DFT results

At the PET-OMat-S (machine-learned potential) level, CuHg₃Co₄S₈ (R3̄m) shows a formation enthalpy of -0.25 eV/atom.
According to DFT (r2SCAN), Zr₄FeGa (P4/mcc) has a formation enthalpy of -0.22 eV/atom.
At the DFT (LDA) level, Ba₂PdGa₂ (C2/m) (remark: doubtful: it includes the strain energy of another functional's geometry) shows a formation enthalpy of -0.56 eV/atom.
At the hybrid DFT (HSE06) level, Zn₃P₂O₈ (P1̄) (remark: doubtful: it includes the strain energy of another functional's geometry) shows a formation enthalpy of -2.04 eV/atom. Experimentally, Zn3P2O8 (phase not stated) has a formation enthalpy of -2892 kJ/mol (298 K).
At the r²SCAN+D3(BJ)-ATM level, ordered Cd₀.₈Hg₀.₂Te (I4̄m2) (remark: doubtful: it includes the strain energy of another functional's geometry) shows a formation enthalpy of -0.46 eV/atom.
At the hybrid DFT (HSE06) level, ordered Ca₂Cu₄Si₀.₅Ge₀.₅As₃ (I4̄2m) shows a formation enthalpy of -0.55 eV/atom.
At the rSCAN level, ordered In₀.₅Ga₀.₅Se₀.₇₅Te₀.₂₅ (Pm) (remark: doubtful: it includes the strain energy of another functional's geometry) shows a formation enthalpy of -0.60 eV/atom.
At the DFT-PBEsol level, IrGe₄ (Ccce) shows a formation enthalpy of -0.15 eV/atom.
According to DFT (LDA), Sr4IrAu (P4/mmm) (remark: doubtful: it includes the strain energy of another functional's geometry) has a formation enthalpy of -0.29 eV/atom.
At the DFT (r2SCAN) level, SrIr (Pnma) shows a formation enthalpy of -0.34 eV/atom.
At the hybrid DFT (HSE06) level, Mg₅Rh₆Sn (Cmmm) (remark: doubtful: it includes the strain energy of another functional's geometry) shows a formation enthalpy of -0.74 eV/atom.
At the hybrid DFT (HSE06) level, Ag₂CuAl₄ (Imm2) (remark: doubtful: it includes the strain energy of another functional's geometry) shows a formation enthalpy of -0.01 eV/atom.
At the r²SCAN+rVV10 level, alpha-nickel(II) molybdate shows a formation enthalpy of -1.86 eV/atom. In experiments on NiMoO4 (C2/m), the formation enthalpy is -251.3 kcal/mol (298 K).
At the DFT-PBEsol level, ordered Mg₀.₅Zn₀.₅Ag (Fm3̄m) shows a formation enthalpy of -0.17 eV/atom.
At the PET-OMat-S (machine-learned potential) level, IrRhNi₂Al₄ (P4/mmm) shows a formation enthalpy of -0.82 eV/atom.
According to SG4, Ca₃PdAl₃Ge₂ (P6̄2m) has a formation enthalpy of -0.65 eV/atom.
According to DFT (r2SCAN), Sc₂Mn₂Fe₃CoC₂ (Fmmm) (remark: doubtful) has a formation enthalpy of -0.09 eV/atom.
According to WC, V₈Ga₄B₃C (R3m) (remark: doubtful: it includes the strain energy of another functional's geometry) has a formation enthalpy of -0.44 eV/atom.
According to BLYP, RuCo₂NiRh₂Al₆ (Pmm2) (remark: doubtful: it includes the strain energy of another functional's geometry) has a formation enthalpy of -0.76 eV/atom.
According to rev-vdW-DF2, Zr₂N₂AtI (C2/c) has a formation enthalpy of -1.59 eV/atom.
According to TM, Y₄S₃O₄ (Amm2) (remark: doubtful: it includes the strain energy of another functional's geometry) has a formation enthalpy of -3.03 eV/atom.
At the DFT-PBEsol level, ReCoSi (P-62m) shows a formation enthalpy of -0.39 eV/atom.
At the hybrid DFT (HSE06) level, BiInS₃ (Pnma) shows a formation enthalpy of -0.52 eV/atom.
According to DFT (r2SCAN), ScPt₂Si (Cmcm) has a formation enthalpy of -1.22 eV/atom.
According to DFT-PBEsol, ordered ScSe₀.₅S₀.₅ (P6₃/mmc) has a formation enthalpy of -1.92 eV/atom.
According to DFT-PBEsol, TeSe₅ (C2) has a formation enthalpy of -0.01 eV/atom.
According to hybrid DFT (HSE06), Sc4CoCu3 (P4/mmm) (remark: doubtful: it includes the strain energy of another functional's geometry) has a formation enthalpy of -0.32 eV/atom.
At the DFT (LDA) level, CsRbNb2N4 (F-43m) shows a formation enthalpy of -1.04 eV/atom.
According to DFT-PBEsol, AuInBi (R3̄m) has a formation enthalpy of -0.14 eV/atom.
According to r²SCAN+D3(BJ), ScGa₃Al₃N₇ (R3m) has a formation enthalpy of -1.04 eV/atom.
At the r²SCAN+rVV10 level, Pd₄Cu₃InSn (Cm) (remark: doubtful: it includes the strain energy of another functional's geometry) shows a formation enthalpy of -0.35 eV/atom.
According to r²SCAN+SOC, OsRu₈As₆ (R3̄) (remark: doubtful: it includes the strain energy of another functional's geometry) has a formation enthalpy of -0.06 eV/atom.